crystal, symmetry, theory, remark, result
PtPdK₄H₄, Cmmm, PET-MAD-S 1.6 (machine-learned potential), -, frequency of the lowest Γ-point optical mode (negative values denote imaginary frequencies) 44.59 cm⁻¹
Sn₂Ag, I4/mcm, GGA-PBEsol, -, density of states within about 0.2 eV of the Fermi energy 0.390 states/eV per atom
ZnHg₂Pb₃S₆, P3m1, PET-OMAD-S (machine-learned potential), without LO-TO splitting, highest-frequency Γ mode without LO–TO splitting 303 cm⁻¹
CdNaTeI, R3m, GGA-PBEsol, -, conduction-band effective mass 0.34 mₑ